crystal; symmetry; system; method; remark; result
monoclinic HfO2(010) slab contacted on both sides by TiN(001), with a surplus of 7.5 O atoms nm⁻²; -; "Ti atom (bonded to 5 N at 2.06 to 2.14 Å and 1 O at 2.10 Å; bonded to the added O; 2.3 Å into the electrode from the electrode's outer plane) at interstitial O (0.3 Å into the electrode from the electrode's outer plane) in a stack"; PBEsol ΔSCF on r2SCAN geometries; "atoms' shifts narrowly missed their lab check; one small model of the interface; includes a wider rearrangement of the stack; atoms move off their sites"; "ΔEB(Ti 2p) relative to the same atom in the defect-free system -0.07 eV; Ti 2p binding-energy shift excluding final-state screening, vs. the same atom with no defect 0.11 eV; screening part of the defect-induced Ti 2p core-level shift (same atom, with vs. without the defect) -0.18 eV"
HfO2/SiO2 (both amorphous) between (001)-oriented TiN electrodes with O added at an areal density of 1.7 nm⁻²; -; "Ti atom (bonded to 5 N at 1.99 to 2.17 Å and 1 Cl at 2.69 Å; bonded to the added Cl; in the electrode's outer plane against the amorphous HfO2) at Cl on O's site (2.4 Å into the amorphous HfO2 from the electrode's outer plane) in a stack"; LAK ΔSCF on r2SCAN geometries; "atoms' shifts narrowly missed their lab check; one small model of the interface; the stack has a lower, rebuilt form; includes a wider rearrangement of the stack"; ΔEB(Ti 2p) relative to the same atom in the defect-free system -0.36 eV
a-HfO2 between two Ti3AlC(001) contacts; -; "Ti atom (bonded to 1 N at 2.01 Å, 1 O at 2.01 Å, 1 C at 2.08 Å and 2 Al at 2.89 to 3.11 Å; bonded to the added N; in the electrode's outer plane) at interstitial N (0.3 Å outside the electrode's outer plane) in a stack"; LAK ΔSCF on r2SCAN geometries; "atoms' shifts narrowly missed their lab check; one small model of the interface; the stack's own moments are left out"; ΔEB(Ti 2p) relative to the same atom in the defect-free system 0.25 eV
monoclinic ZrO2(010) slab contacted on both sides by TiN(001), with a surplus of 5.5 O atoms nm⁻²; -; "Ti atom (bonded to 3 O at 1.91 to 2.14 Å and 4 N at 2.07 to 2.58 Å; bonded to the added O; 0.4 Å outside the electrode's outer plane) at O on N's site (in the electrode's outer plane) in a stack"; PBEsol ΔSCF on r2SCAN geometries; "atoms' shifts narrowly missed their lab check; one small model of the interface"; "ΔEB(Ti 2p) relative to the same atom in the defect-free system 0.09 eV; Ti 2p binding-energy shift excluding final-state screening, vs. the same atom with no defect 0.31 eV; screening part of the defect-induced Ti 2p core-level shift (same atom, with vs. without the defect) -0.22 eV"
TiN(111)/orthorhombic Hf0.5Zr0.5O2/TiN(111) stack; -; "Ti atom (bonded to 1 H at 1.79 Å, 3 N at 2.06 to 2.12 Å and 1 O at 2.54 Å; bonded to the added H; in the electrode's outer plane that the polarization points away from) at interstitial H (1.8 Å into the orthorhombic Hf0.5Zr0.5O2 from the electrode's outer plane that the polarization points away from) in a stack"; LAK ΔSCF on r2SCAN geometries; "atoms' shifts narrowly missed their lab check; one small model of the interface; the stack's own moments are left out"; ΔEB(Ti 2p) relative to the same atom in the defect-free system 0.18 eV
HfSiO4; I4_1/amd; complex formed by a substitutional N impurity at the O site and a substitutional Ti impurity at the Hf site (N_O–Ti_Hf), charge -1, atom: Ti with 1 N at 1.83 Å and 7 O at 2.08 to 2.49 Å, part of the defect; PBEsol ΔSCF on r2SCAN geometries; such values missed their lab check, which had only other elements; Ti 2p core-level shift with respect to Ti_Hf in the 0 charge state -1.36 eV
ordered Hf0.5Zr0.5O2; Pc; complex formed by a substitutional Al impurity at the Hf site and a substitutional Ti impurity at the Hf site (Al_Hf–Ti_Hf), polar orthorhombic phase, Hf and Zr in alternate (001) planes, charge -1, atom: Ti with 7 O at 1.88 to 2.60 Å, part of the defect; r2SCAN ΔSCF; such values missed their lab check, which had only other elements; "Ti 2p core-level shift with respect to Ti_Hf in the 0 charge state -0.38 eV; initial-state Ti 2p binding-energy shift with respect to the Ti_Hf defect with charge 0 -0.50 eV; final-state relaxation contribution to the Ti 2p BE shift (reference: Ti on the Hf sublattice at charge 0) 0.12 eV"
4H-SiC; P6_3mc; complex formed by a substitutional O impurity at the C site and a substitutional Ti impurity at the Si site (O_C–Ti_Si), 4H polytype, charge 0, on the C site with 4 Si at 1.88 to 1.90 Å and the Si site with 4 C at 1.88 to 1.89 Å, atom: Ti with 3 C at 2.00 to 2.24 Å and 1 O at 2.10 Å, part of the defect; PBEsol ΔSCF on r2SCAN geometries; "such values missed their lab check, which had only other elements; the ground state's spin is unsure"; Ti 2p core-level shift with respect to Ti_Si in the 0 charge state -0.33 eV